Simulation summary

[MACE-MPA-0 (machine-learned potential)] V-Fe-Al compound VFe5Al2 in R-3m, #166 (remark: without LO-TO splitting): highest Γ-point phonon frequency = 357 cm-1
[PET-OMAD-S (machine-learned potential)] Cu4ZnHgSn2Se6Te2 in Cm, -3% uniaxial strain along [010]: strain energy E_s = 3.717 meV atom⁻¹, uniaxial stress (tension positive) = -1.578 GPa
[GGA-PBEsol] lanthanum cerium copper oxide (La3CeCu2O8) in Amm2, #38, pressurized to 4 GPa (remark: doubtful: the average over energy may be far from the value at the Fermi level itself, and can even change the other way): average DOS within approximately ±0.4 eV of the Fermi level = 0.776 states/eV per atom
[r²SCAN] Bi2OSr5Te in P4/mmm, #123: average electron effective mass = 0.25 mₑ